DFT results

Crystal	Symmetry	System	Functional	Remark	Result	experimental value
Hf4Al2CN	P-3m1	-	PET-OMat-S (machine-learned potential)	-	E_form -0.92 eV atom⁻¹	-
BaCaSn2O6	Amm2	-	rigid-ion Morse (force field)	-	min. optical phonon freq. at Γ (imag. as negative) -33.36 1/cm	-
GeBiSbTe4	R-3m	at 4 GPa	rVV10	doubtful: the gap is so narrow that the bands may be inverted	electron effective mass m* 0.05 m0	-
IrNiCu	P3m1	-	PBE	-	volume per atom 12.8 Å³/atom	-
L10 NiFe	P4/mmm	+1.6% uniaxial strain along [001]	EAM (force field)	without LO-TO splitting	maximum zone-center phonon frequency (no LO-TO splitting) 291 1/cm	-
HfSeTe	P6_3mc	-	rev-vdW-DF2	-	E_form -0.93 eV atom⁻¹	-
Fe5Co4Ni	P4/mmm	-	PBEsol	doubtful	mean density of states in a window of roughly ±0.2 eV centred on E_F 0.969 states/eV per atom	-
ordered MgS0.5Se0.5	R-3m	-	MACE-MPA-0 (machine-learned potential)	-	E_form -1.32 eV atom⁻¹	-
Co2HfSi2	I4/mmm	at 8 GPa	PBE	-	lattice parameter along the a axis 3.686 angstrom; unit cell dimension c 9.528 angstrom; density 9.046 g/cc; average nearest-neighbor distance ⟨d_NN⟩ 2.344 angstrom; min. Hf–1NN distance 2.847 angstrom; distance from hafnium to the furthest atom in its first coordination sphere 3.012 angstrom	-
ordered W0.5Mo0.5O3	-	atomically thin sheet	PBE	doubtful	electron affinity χ 7.68 eV	-
BaGe	Cmcm	-2% uniaxial strain along [100]	PBE	-	distance from germanium to the furthest atom in its first coordination sphere 2.687 angstrom; average lateral strain 0.644 %	-
Sr2HfSnO6	C2/m	-	MACE-MPA-0 (machine-learned potential)	-	volume per atom 13.8 Å³/atom	-
ordered AlAs0.5Sb0.5	R3m	-	PBE+D3(BJ)	-	volume per atom 25.9 Å³/atom	-
Bi3Se4	R-3m	+1.6% uniaxial strain along [11-20]	PBE+D3(BJ)	-	unit cell dimension c 37.27 angstrom; density 7.922 g/cc; average nearest-neighbor distance ⟨d_NN⟩ 2.886 angstrom; min. Bi–1NN distance 2.833 angstrom; distance from bismuth to the furthest atom in its first coordination sphere 3.158 angstrom; average lateral strain -0.894 %	unstrained Bi3Se4 (rhombohedral, related to tetradymite, R-3m): a = 4.23, c = 40.5 Å (hexagonal axes, electron diffraction)
SrSnS3	P6_3mc	-	r2SCAN	-	calculated bandgap energy 0.54 eV	-
CsCl-type HgMn	Pm-3m	-	PBEsol	-	magnetization M 0.00 Bohr magnetons per atom	-